Calculated properties

Crystal; Symmetry; Method; Remark; Magnetic moment [μB/atom]
Na2Sr2Ir2O9; P321, #150; r2SCAN; -; 0.00
Na2W2Re2O13; I4/mmm, #139; r2SCAN; -; 0.00
Rb2LiCuCl6; Fm-3m, #225; r2SCAN; -; 0.00
monocalcium ferrite (CaFe2O4); R3m, #160; r2SCAN; -; 0.71
(H3P2O2Cl3)(HCl)2; P1, #1; r2SCAN+D3; -; 0.00
ThSnI6; P-31c, #163; r2SCAN+rVV10; -; 0.00
CsNaCu6S4; R3m, #160; r2SCAN; -; 0.00
CsSr(N3)3; C2/c, #15; r2SCAN; -; 0.00
TlSe-type thallium indium selenide; -; PBEsol; -; 0.00
NaAu2Ga2; I4/mmm, #139; r2SCAN; -; 0.00
WC-type zirconium monotelluride; -; r2SCAN+rVV10; -; 0.00
Li2TiP2; P-3m1; r2SCAN; -; 0.00
GePH; P213, #198; r2SCAN; -; 0.00
HfCuGa; P63/mmc; r2SCAN; -; 0.00
Y3Bi4O8Cl5; P4mm, #99; r2SCAN; -; 0.00
MoBe12; I4/mmm; r2SCAN; -; 0.00
Mg3Zr2Cl2F12; C2/m, #12; r2SCAN; -; 0.00
Al(CO3)(OH)·H2O; Pc, #7; HSE06; -; 0.00
PtGa2Br8; C2/m, #12; r2SCAN+rVV10; -; 0.00
CaMg2TeO6; R3, #146; r2SCAN+rVV10; -; 0.00
Rb2KMnO4; Imm2, #44; r2SCAN+U; the magnetic order is undecided; 0.25
K2S2O5; P21/m, #11; r2SCAN; -; 0.00
GdHg2Tl; Fm-3m; r2SCAN; -; 0.00
LiMg2Os3; R-3m; r2SCAN; -; 0.00
YCoC2; Amm2; PBE; -; 0.00
Mg2IrAu; Fm-3m, #225; r2SCAN; -; 0.00
Ni2FeO6; P-31m, #162; r2SCAN+U; -; 0.00
Ti3SbN; Pm-3m, #221; r2SCAN; -; 0.59
GdMgIr4; F-43m, #216; r2SCAN; -; 1.12
SrFe2O4; R-3m; r2SCAN+U; -; 0.00
Ba2MgCdGe2; Pmc21; PBE; -; 0.00
mercury monoxide (HgO); Ibca, #73; r2SCAN+D4; -; 0.00